Computed values

formula & space group & system & method & remark & E_surf [J/m2] \\
\hline
NaAgF2 & C2/m & (100) surface, 5.4 Å film & HSE06 hybrid DFT & - & 0.16 \\
tetragonal LaOSn(100) & P4/nmm & 4.0 Å film & r2SCAN meta-GGA & - & 0.72 \\
IrRh2Ni2Al5 & R3m & (11-20) surface, 4.2 Å film & HSE06 hybrid DFT & doubtful: it includes the strain energy of another functional's geometry & 1.99 \\
Sc3As2 & Pnma & (010) surface, 5.8 Å film & r2SCAN meta-GGA & - & 1.55 \\
orthorhombic NbSi₄Ti(110) & F222 & 8.3 Å film & r2SCAN meta-GGA & doubtful: it includes the strain energy of another functional's geometry & 2.47 \\
trigonal MoNbW₄(112̄0) & P3m1 & 9.0 Å film & DFT (PBEsol) & - & 3.33 \\
VPd3 & Pm-3m & (111) surface, 8.9 Å film & HSE06 hybrid DFT & doubtful: it includes the strain energy of another functional's geometry & 1.22 \\
monoclinic Pb₄Se₄SnTe(010) & Cm & 4.3 Å film & HSE06 hybrid DFT & - & 0.16 \\
fcc elemental ruthenium(110) & - & 8.0 Å film & r2SCAN meta-GGA & - & 2.92 \\
trigonal HfN₄TiZr₂(112̄0) & P3m1 & 4.6 Å film & rev-vdW-DF2 & doubtful: it includes the strain energy of another functional's geometry & 2.79 \\
Ruddlesden-Popper Sr2TiO4 & I4/mmm & (001) surface, 12.5 Å film & DFT (PBEsol) & - & 0.71 \\
Sc4Co & I4/m & (101) surface, 5.9 Å film & DFT (PBEsol) & - & 1.23 \\
orthorhombic BCrW(100) & Immm & 7.6 Å film & HSE06 hybrid DFT & doubtful: it includes the strain energy of another functional's geometry & 4.33 \\
tetragonal Cu₂Mg₃Rh(110) & P4/mmm & 4.4 Å film & HISS & doubtful: it includes the strain energy of another functional's geometry & 1.25 \\
monoclinic O₃RuTi(010) & P2₁/m & 11.0 Å film & r2SCAN meta-GGA & - & 1.63 \\
orthorhombic Ag₂GeK₂Se₄(010) & Fddd & 10.2 Å film & DFT (PBEsol) & - & 0.25 \\
cubic platinum dinitride(001) & Pa3̄ & 4.8 Å film & DFT (PBEsol) & doubtful: the cell's symmetry or starting geometry may have kept it from a lower structure & -0.12 \\
trigonal Ni₂RuSi₄W₂(112̄0) & P3m1 & 7.8 Å film & r2SCAN+rVV10 & - & 2.16 \\
cubic AgMgPtZr(110) & F4̄3m & 4.6 Å film & SevenNet-0 (machine-learned potential) & - & 1.06 \\
FrRbO4 & C2/m & (010) surface, 4.3 Å film & MS0 & doubtful: it includes the strain energy of another functional's geometry & 0.24 \\
orthorhombic bismuth iron oxide(001) & - & 5.4 Å film & HSE06 hybrid DFT & not the ground state; doubtful: it includes the strain energy of another functional's geometry & 0.22 \\
tetragonal GaNiSc₂(110) & P4/mmm & 6.8 Å film & DFT (PBEsol) & - & 1.47 \\
hexagonal Mg₂Tl(101̄0) & P6̄2m & 7.0 Å film & HSEsol & doubtful: it includes the strain energy of another functional's geometry & 0.69 \\
monoclinic AgBrH₃N(010) & P2₁/m & 14.8 Å film & DFT (PBEsol) & - & 0.11 \\
tetragonal Al₂Co₃Mo(101) & P4/mmm & 7.9 Å film & HSE06 hybrid DFT & doubtful: it includes the strain energy of another functional's geometry & 3.03 \\
tetragonal AlHf₂Pt₂Sb(110) & I4̄2d & 4.4 Å film & HISS+SOC & doubtful: it includes the strain energy of another functional's geometry & 1.97 \\
monoclinic NiPdSn₄(010) & P2₁/c & 13.9 Å film & HSE06 hybrid DFT & doubtful: it includes the strain energy of another functional's geometry & 0.71 \\
NbAu & P4/mmm & (110) surface, 12.0 Å film & DFT (PBEsol) & - & 2.06 \\
Th2Ge & I4/mcm & (101) surface, 4.6 Å film & SevenNet-0 (machine-learned potential) & - & 0.95 \\
Ti5In4Al & P4/mmm & (101) surface, 5.8 Å film & HSEsol & doubtful: it includes the strain energy of another functional's geometry & 1.93 \\
Mg2STe & I-42d & (110) surface, 8.6 Å film & HISS & doubtful: it includes the strain energy of another functional's geometry & 0.48 \\
monoclinic HgSSe₂Zn₂(010) & Cm & 8.0 Å film & r2SCAN+D4+SOC & doubtful: it includes the strain energy of another functional's geometry & 0.43 \\